First-principles data

formula & case & theory & remark & E_B − ⟨E_B⟩ for Si 2p (average taken inside the Si layer) [eV] \\
\hline
SiO2 on Si(001) under 1.5% biaxial compression & Si atom (bonded to 1 H at 1.49 Å and 3 Si at 2.31 to 2.35 Å; 0.9 Å into the Si from the interface) in a stack & r²SCAN ΔSCF on HSE06 geometries & atoms' shifts narrowly missed their lab check; one small model of the interface; the frozen core made Si's shifts 12% too large in test molecules & 0.06 \\